First-principles data

| formula | space group | case | functional | remark | result |
|---|---|---|---|---|---|
| wurtzite beryllium oxide | - | vacancy-mediated Ga diffusion on the Be sublattice, -1 charge state | r2SCAN | this method missed its lab check | migration barrier (within the (0 0 1) plane) 1.81 eV |
| rutile tin dioxide | - | V_O migration, ion charge: -2, path: the easiest | r2SCAN on a learned potential's paths | - | migration barrier 1.39 eV |
| zinc-blende indium phosphide | - | migration of the Mg interstitial, +2 charge state | RPA+ on r2SCAN's orbitals | - | migration barrier (in all three dimensions) 1.00 eV |
| β-MoB2 | R-3m | B migration by the vacancy mechanism, path: the easiest | r2SCAN on a learned potential's paths | - | migration barrier 1.06 eV |
| rock-salt magnesium oxide | Fm3̄m | vacancy-mediated Na diffusion on the Mg sublattice, -3 charge state | HSE06 | The guest and the vacancy have formal charges of one sign, so they may repel, and be kept together only by the definition | migration barrier (in all three dimensions) 1.68 eV; top of the highest hop in which the guest moves 1.68 eV |
| CsCl-type cesium chloride | - | V_Cl migration, +1 charge state | RPA+ on r2SCAN's orbitals | not checked against measurements | migration barrier (one hop, over the shortest distance, 4.14 Å) 0.35 eV |
| monoclinic zirconia | - | migration of the Si interstitial, +4 charge state | RPA+ on HSE06's orbitals | this method missed its lab check | migration barrier (within the (1 0 0) plane) 2.40 eV |
| zinc-blende ZnTe | - | migration of the Ta interstitial, +1 charge state, unpaired electrons: 2 | r2SCAN | The search reached its limit of time before it had tried every likely hop, so a lower path is likelier than usual; this method missed its lab check | migration barrier (in all three dimensions) 1.34 eV |
| ordered In₀.₂₅Ga₀.₇₅Sb | P4̄3m | migration of the In interstitial, ion charge: 3, path: the easiest | r2SCAN+rVV10 on a learned potential's paths | - | migration barrier 0.64 eV |
| Cu₂ZnSiS₄ (copper zinc silicon sulfide) | Pmn2₁ | migration of the Cu interstitial, ion charge: 1, path: the easiest | HSE06 on a learned potential's paths | - | migration barrier 0.15 eV |
| zinc-blende ZnSe | F4̄3m | vacancy-mediated Si diffusion on the Zn sublattice, neutral | HSE06 | - | migration barrier (in all three dimensions) 2.24 eV; top of the highest hop in which the guest moves 2.24 eV |
| zinc-blende boron nitride | - | migration of the Au interstitial, +1 charge state | RPA+ on r2SCAN's orbitals | r2SCAN's own value at that k-point differs by 0.58 eV from that with the cell's usual sampling, so the defect's levels disperse or its state differs; this method missed its lab check | migration barrier (in all three dimensions) 3.54 eV |
| bulk 2H-molybdenum disulfide | P6₃/mmc | migration of the Ge interstitial, neutral | HSE06 | r2SCAN's barrier changed by -0.16 eV from the smaller supercell to the larger, so it may not be converged in the cell's size | migration barrier (within the (0 0 1) plane) 0.71 eV |
| InGaAs2 | - | W migration by the interstitial mechanism, ordered zinc-blende, charge +2, unpaired electrons: 2 | r2SCAN | The search reached its limit of time before it had tried every likely hop, so a lower path is likelier than usual; If the spin changes on the way, to 4 unpaired electrons, the barrier in HSE06 could be as low as 0.90 eV | migration barrier (within the (0 0 1) plane) 1.10 eV |
| zinc-blende aluminum arsenide | - | migration of the Fe interstitial, neutral, unpaired electrons: 2 | HSE06 | - | migration barrier (in all three dimensions) 0.65 eV |
| monoclinic hafnium oxide | P2₁/c | migration of the Ti interstitial, +4 charge state | r2SCAN | - | migration barrier (along [1 0 1]) 2.39 eV; upper bound on the migration barrier (in all three dimensions) 2.65 eV |
| Y2O3 | - | S migration by the interstitial mechanism, bixbyite, charge -2 | RPA+ on HSE06's orbitals | In r2SCAN a form with the displaced host atom further from the guest, or the host further rearranged, lies up to 1.1 eV below the lowest compact form; this method missed its lab check | migration barrier (in all three dimensions) 1.78 eV |
| orthorhombic disilicon dinitride oxide | - | migration of the Na interstitial, +1 charge state | r2SCAN | this method missed its lab check | migration barrier (along [0 0 1]) 0.52 eV |
| Ge | - | Cr migration by the interstitial mechanism, diamond-cubic, charge +1, unpaired electrons: 5 | HSE06 | - | migration barrier (in all three dimensions) 0.46 eV |
| α-quartz germanium dioxide | - | vacancy-mediated F diffusion on the O sublattice, +1 charge state | RPA+ on HSE06's orbitals | r2SCAN's value in the smaller cell, where this and the later corrections are taken, differs from the larger cell's by 0.23 eV; this method missed its lab check | migration barrier (in all three dimensions) 3.72 eV |
| zinc-blende gallium phosphide | F4̄3m | vacancy-mediated Y diffusion on the Ga sublattice, -3 charge state | r2SCAN | - | migration barrier (in all three dimensions) 2.54 eV |
| hexagonal lanthanum oxide | - | migration of the Au interstitial, -1 charge state | r2SCAN | In r2SCAN a form with the displaced host atom further from the guest, or the host further rearranged, lies up to 0.2 eV below the lowest compact form; this method missed its lab check | migration barrier (within the (0 0 1) plane) 0.88 eV |
| ordered InSb₀.₅As₀.₅ | P4̄m2 | migration of the In interstitial, path: the easiest | r2SCAN+rVV10 on a learned potential's paths | - | migration barrier 0.83 eV |
| Cu2CdSiSe2S2 | C2 | Cu migration by the interstitial mechanism, charge: 1, path: the easiest | r2SCAN on a learned potential's paths | - | migration barrier 0.27 eV |